Simulation summary

Ni16GaSn15O48 (No. 146) by r²SCAN+U → calculated band gap 0.00 eV
C4O2N10 (No. 14) by r²SCAN+rVV10 → volume 12.5 Å³ per atom
Hf15Ge16Sb (Cm) by DFT-PBEsol → shear modulus 65 GPa, Young's modulus 167 GPa
SrSc4Pt5 (No. 123) by DFT-r2SCAN → bulk modulus 120 GPa
Hf3ZrC4 (Pm-3m), (100) surface by RPBE → adsorption energy of O by RPBE 0.054 eV
orthorhombic strontium hafnate (No. 62) by DFT-r2SCAN → formation energy -3.65 eV per atom [lab value: formation enthalpy -426.26 kcal/mol, or -3.6969 eV/atom (298 K)]
LiSr2Ga7 (No. 21), (001) surface by DFT-r2SCAN → work function 3.44 eV
YGa6 (No. 125) by DFT-r2SCAN → net magnetic moment 0.00 μB per atom
Mn4FeSn3 (P-31m) by DFT-r2SCAN → net magnetic moment 2.08 μB per atom
BaPdIn (No. 57), (100) surface by DFT-r2SCAN → surface energy 0.45 J/m²
MgHg12Cd11O24 (No. 12) by r²SCANh → formation energy -0.90 eV per atom
FeIr2 (No. 71), (013) surface by DFT-r2SCAN → work function 5.31 eV